DFT results

Within PBEsol, MgTeO4 (#82) is found to have a conduction-band effective mass of 0.77 m_0.

CrCo2Al (#225) (-1% (001) biaxial strain) was studied in optB88-vdW, where its atomic volume equals 11 Å³/atom.

V2Os (#164) was studied in SCAN (remark: doubtful: it includes the strain energy of another functional's geometry), where its E_form equals -0.5 eV atom⁻¹.

Within PBEsol, Sr2Pd3In (R-3m) (on the lattice of Ca2Pd3In) is found to have a frequency of the lowest Γ-point optical mode (negative values denote imaginary frequencies) of 80.23 1/cm.

KHS (P21/m) (-1.2% biaxial strain in the (001) plane) was studied in r2SCAN, where its frequency of the lowest Γ-point optical mode (negative values denote imaginary frequencies) equals 55.17 1/cm, its average high-frequency dielectric constant equals 2.734 and its directionally averaged long-wavelength refractive index equals 1.653.

Cs2SeSO5 (#1) was studied in PBEsol, where its frequency of the lowest Γ-point optical mode (negative values denote imaginary frequencies) equals 37.72 1/cm.

Within N12, AuSnIn2 (Pm) is found to have a density of electronic states g(E) within roughly 0.2 eV on either side of the Fermi level of 0.350 states/eV per atom and a mean Fermi velocity ⟨v_F⟩ of 9.107 10⁵ m/s.

Within PET-MAD-S 1.6 (machine-learned potential), Hf3NbCN3 (#71) is found to have a frequency of the lowest Γ-point optical mode (negative values denote imaginary frequencies) of 121.4 1/cm.